crystal; symmetry; case; theory; remark; result; experimental value
ZrSiC2; P63mc; -; LDA; -; V/N 13 Å3/atom; -
Zn5SSe3Te; No. 44; (001) biaxial strain, ε = +3%; PBEsol; -; "hole effective mass (harmonic mean over directions) 0.229 m0; ΔE vs. the undeformed cell 9.227 meV per atom; half-trace of the in-plane stress tensor (compression negative) 2.168 GPa"; -
CdSnO3; R32; -; SevenNet-0 (machine-learned potential); -; min. optical phonon freq. at Γ (imag. as negative) 78.31 1/cm; -
BaTl2; No. 194; under biaxial strain of +1.5% in the (0001) plane, other dimensions fixed; PBEsol; doubtful; DOS near EF (about ±0.2 eV) 0.197 states/eV per atom; -
Au3Cd2; No. 12; ε_[010] = -0.5%, uniaxial; PBEsol; -; "DOS near EF (about ±0.2 eV) 0.269 states/eV per atom; ΔE vs. the undeformed cell 0.056 meV per atom; stress along the uniaxial loading direction (positive for tension) -0.041 GPa"; -
T-La2CuO4; I4/mmm; -; PBE; doubtful: it includes the strain energy of another functional's geometry; enthalpy of formation -2.7 eV per atom; -
Pb2SnNb3O9; No. 164; -; vdW-DF-cx; -; DOS near EF (about ±0.4 eV) 0.352 states/eV per atom; -
ordered Cd0.75Zn0.25Se; No. 156; (0001) biaxial strain, ε = -0.75%; PBEsol; -; strain perpendicular to the (0001) plane 0.619 %; -
RuCoCuAl; No. 216; -; PBEsol; -; enthalpy of formation -0.1 eV per atom; -
ordered Mg0.25Cd0.75Se; No. 38; +3% axial strain along [100] at fixed cross-section; PBE; -; theoretical min. direct gap 0.769 eV; -
lead zirconate; No. 99; under biaxial strain of +1.5% in the (001) plane, other dimensions fixed; PBEsol; -; "average nearest-neighbor distance 2.146 Å; d_min(Zr–first shell) 1.975 Å; maximum distance from Zr to its first-shell neighbors 2.276 Å"; -
ordered AlAs0.5Sb0.5; No. 160; (0001) biaxial strain, ε = -1.5%; LDA; -; strain perpendicular to the (0001) plane 0.844 %; -
cubic PbHfO3; Pm-3m; -; SevenNet-l3i5 (machine-learned potential); -; enthalpy of formation -2.5 eV per atom; -
zincblende aluminum antimonide; -; -; GW (G0W0 from PBEsol); -; theoretical bandgap energy 1.7 eV; band gap = 1.62 eV (zincblende)
FeSbI; No. 31; -; PBE; -; CBM effective mass 1.44 m0; -
ordered In0.5Ga0.5P; No. 156; pressure: 6 GPa; PBE; -; V/N 22 Å3/atom; -
L12 TaIr3; No. 221; -; PW91; -; incompressibility 324 GPa; -
cubic antiperovskite Ca3PbO; -; ε_[110] = -1%, uniaxial; r2SCAN; without LO-TO splitting; highest Γ-point phonon frequency 304 1/cm; -
Ca2AgSn; No. 38; (100) biaxial strain, ε = +2.4%; revPBE; -; "ΔE vs. the undeformed cell 6.158 meV per atom; half-trace of the in-plane stress tensor (compression negative) 1.417 GPa"; -
HfWCN; No. 156; ε_[0001] = +1%, uniaxial; PBEsol; -; average Poisson strain -0.160 %; -
TiSeTe; -; 2D sheet; r²SCAN+SOC; -; theoretical min. direct gap 0.867 eV; -
ordered In0.75Ga0.25N; No. 7; -; LDA; -; V/N 14 Å3/atom; -
Na4MgTe2Cl2; No. 139; -2.25% axial strain along [110] at fixed cross-section; SevenNet-l3i5 (machine-learned potential); -; "ΔE vs. the undeformed cell 1.803 meV per atom; stress along the uniaxial loading direction (positive for tension) -1.001 GPa"; -
BaCaRu2O6; I-42m; on the lattice of SrCaRu2O6; SCAN; -; DOS near EF (about ±0.2 eV) 0.756 states/eV per atom; -
HfPtSi; F-43m; -1% biaxial strain in the (110) plane; PBE0@PBE; -; theoretical bandgap energy 2.1 eV; -
ZrNbCN; P4mm; -1.5% uniaxial strain along [001]; MACE-MPA-0 (machine-learned potential); -; "ΔE vs. the undeformed cell 4.090 meV per atom; stress along the uniaxial loading direction (positive for tension) -7.538 GPa"; -
Mn3FeNi12; No. 123; -; MEAM (force field); -; incompressibility 178 GPa; -
GeSi2C2Sn; P3m1; -; rev-vdW-DF2; -; DOS near EF (about ±0.4 eV) 0.252 states/eV per atom; -
WMoN; R3m; at 6 GPa; PBEsol; -; "DOS near EF (about ±0.2 eV) 0.540 states/eV per atom; mean Fermi velocity ⟨vF⟩ 4.117 10⁵ m/s"; -
InPO4; Pnma; -; LDA; -; theoretical bandgap energy 2.9 eV; InPO4 (Cmcm): band gap = 3.8 eV
MgZnSn2O6; No. 146; (0001) biaxial strain, ε = +2%; PET-OMat-S (machine-learned potential); -; V/N 12 Å3/atom; -
RuPt; P-6m2; -; r2SCAN; -; "unit-cell parameter a 2.760 Å; length of lattice vector c 4.391 Å; crystallographic density Dx 16.98 g/cm³; average nearest-neighbor distance 2.712 Å; d_min(Pt–first shell) 2.712 Å; maximum distance from Pt to its first-shell neighbors 2.760 Å"; -